## AlN(0001) with three OH and one H2O per four outermost Al atoms, one on each, Cl atom (bonded to Si; accepting 2 H bonds from O; one of 2 alike) of intact adsorbed SiH2Cl2, adsorption density 1.00 nm⁻²
r2SCAN ΔSCF on r2SCAN+rVV10 geometries results
remark: its lab check passed, but had no case like this; the slab has an unscreened polarization field; the surface is metastable, as it has a lower form; the slab's own field lowers the top's lines by roughly 0.55 eV against the substrate's; at best metastable, as a reacted form is lower; a bond of the surface opens
core-level Cl 2p3/2 binding energy (from the vacuum level of the adsorbate-free surface, calibrated to one measured line): 203.18 eV

## hydroxylated (0001) surface of wurtzite ZnO with 5.6 bridging OH groups per nm², Cl atom (bonded to B, and to Zn of the surface; one of 2 alike) of intact adsorbed BCl3, adsorption density 0.92 nm⁻²
HSE06 ΔSCF on r2SCAN+rVV10 geometries results
remark: its lab check passed, but had no case like this; the slab has an unscreened polarization field; the slab's own field lowers the top's lines by roughly 0.2 eV against the substrate's; at best metastable, as a reacted form is lower; a bond of the surface opens
core-level Cl 2p3/2 binding energy (from the vacuum level of the adsorbate-free surface, calibrated to one measured line): 201.65 eV

## bare Rh(111), Cl atom (in Cl4W; bonded to W) of the adsorbed product of the step WCl5 → WCl4* + Cl*, coverage 1.01 per nm²
RPBE ΔSCF on r2SCAN+rVV10 geometries results
remark: its lab check passed, but had no case like this; the product may have lower forms
core-level Cl 2p3/2 binding energy (from the Fermi level, calibrated to one measured line): 198.28 eV

## hydroxylated monoclinic ZrO2(-111), with 4.5 bridging OH per nm², Cl atom (bonded to Si, and to Zr of the surface; accepting an H bond from O) of intact adsorbed SiH2Cl2, coverage 0.75 per nm²
PBEsol ΔSCF on r2SCAN+rVV10 geometries results
remark: its lab check passed, but had no case like this; at best metastable, as a reacted form is lower; a bond of the surface opens
core-level Cl 2p3/2 binding energy (from the vacuum level of the adsorbate-free surface, calibrated to one measured line): 203.17 eV